polar orthorhombic (Pca21) ZrO2 with Co on 3.12% of the cation sites and compensating vacancies on 1.56% of the O sites, stress-free, one quasi-random Zr31CoO63 cell
functional: PBEsol
remark: not checked against measurements
B_VRH: 196 GPa
shear modulus G (VRH): 95 GPa

ZrO2:Cd (Pca2₁, 9.38% cation-site substitution, 4.69% of O sites vacant for charge balance), stress-free, Zr29Cd3O61 SQS supercell, one configuration
functional: PBEsol
remark: not checked against measurements; the polar phase is strongly distorted
B_VRH: 187 GPa
shear modulus G (VRH): 71 GPa

polar orthorhombic (Pca21) HfO2 with In on 12.5% of the cation sites and Nb on 12.5% of the cation sites, stress-free, one quasi-random Hf24In4Nb4O64 cell
functional: r2SCAN
remark: not checked against measurements
B_VRH: 188 GPa
shear modulus G (VRH): 105 GPa

monoclinic (P21/c) ZrO2 where Al and Si occupy 12.5% and 6.25% of the cation sites and compensating vacancies occupy 3.12% of the O sites, stress-free, Zr26Al4Si2O62 SQS supercell, one configuration
functional: r2SCAN+rVV10
remark: not checked against measurements
B_VRH: 179 GPa
shear modulus G (VRH): 74 GPa